Computed values

a free-standing (111) film of 5 cation layers cut from non-polar orthorhombic (Pbcn) HfO2, indexed on a 4.9 × 5.7 × 5.2 Å cell, with 4 H2O taken up on each face per 48 Å² cell by one-shot HSE06 on r2SCAN+rVV10 orbitals and geometries (remark: not checked against measurements; some molecules are loosely bound and turn easily; sensitive to the arrangement of H; the k-mesh can miss a band edge) -> ionisation energy (face with the higher vacuum level) 8.03 eV, ionisation energy (face with the lower vacuum level) 7.60 eV, electron affinity (face with the higher vacuum level) 1.42 eV, electron affinity (face with the lower vacuum level) 1.00 eV, calculated band gap (counting any surface states) 6.60 eV
freestanding (011)-oriented Hf$_{0.5}$Zr$_{0.5}$O$_2$ thin film 8 cation layers thick, cut from the ferroelectric orthorhombic Pca2_1 phase, polarized along c, alternating planes of hafnium and zirconium, F⁻ attached to the positive face and fluorine substituted for oxygen on the negative face, 1 of each per 37 Å² by r2SCAN+rVV10 (remark: not checked against measurements; the k-mesh can miss a band edge) -> ionisation energy (polarization's positive face) 8.28 eV, ionisation energy (polarization's negative face) 6.25 eV, electron affinity (polarization's positive face) 4.16 eV, electron affinity (polarization's negative face) 2.12 eV, calculated band gap (counting any surface states) 4.12 eV